Calculated properties

Compound  Symmetry  Theory  Bulk modulus [GPa]
SnNiCuNaO4  P2/m, no. 10  DFT-r2SCAN  127
MoAl6Sr4O16  I-4m2, no. 119  DFT-r2SCAN  94
Pd3Ta2Se8  Pbam, no. 55  DFT-r2SCAN  25
Zn2HgMg2Se5  I-4m2, no. 119  r2SCAN+rVV10  57
Ga2BaSiS6  P1, no. 1  r2SCAN+rVV10  41
Mg4VO5  I4/m  r2SCAN+U  171
CuMoTi2  Fm-3m, no. 225  DFT-r2SCAN  166
In4K14O13  P21/c, no. 14  r2SCAN+rVV10  42
PdZrSi  Pnma, no. 62  DFT-r2SCAN  172
CdCuAgSiTe4  I-4, no. 82  DFT-r2SCAN  48
MoCa6O8  Fm-3m, no. 225  DFT-r2SCAN  112
SrPb2B2O6  P-3, no. 147  r2SCAN+rVV10  32
Bi3OTe3  P63/m, no. 176  r2SCAN+rVV10  42
Er3RhZn2  P-3m1  DFT-r2SCAN  87
MoYO3  Pnma, no. 62  r2SCAN+U  186
Zr5Sn3  P63/mcm  DFT-PBEsol  114
CuKSe  P63/mmc, no. 194  r2SCAN+rVV10  43
Gd4Al4O11  Pm  r2SCAN+rVV10  186
Ga2CoMn  P4/mmm, no. 123  DFT-r2SCAN  117
MgBa2As2  Ibam, no. 72  r2SCAN+rVV10  42
Ta3Li4TeO12  P1, no. 1  DFT-r2SCAN  130
CdLuCsTe3  Cmcm, no. 63  DFT-r2SCAN  20
V5Mg8O16  C2/m, no. 12  r2SCAN+U  154
Zr2GeTe  R3m, no. 160  DFT-r2SCAN  102